face-centered cubic iridium, applied [110]–[001] shear of +3% by MEAM (force field) → energy difference ΔE with respect to the unstrained lattice 10.72 meV/atom, σ_shear 8.091 GPa
TiZrCN (R3m), -0.8% uniaxial strain along [1-100] by PET-OMAD-S (machine-learned potential) → energy difference ΔE with respect to the unstrained lattice 0.814 meV/atom, uniaxial stress σ (positive in tension) -2.983 GPa
GeSnTe2 (#123), applied [001]–[110] shear of +4.5% by PET-OMat-S (machine-learned potential) → energy difference ΔE with respect to the unstrained lattice 2.386 meV/atom, σ_shear 0.554 GPa
TiAu4 (I4/m), -1.5% uniaxial strain along [110] by EAM (force field) → energy difference ΔE with respect to the unstrained lattice 0.664 meV/atom, uniaxial stress σ (positive in tension) -0.820 GPa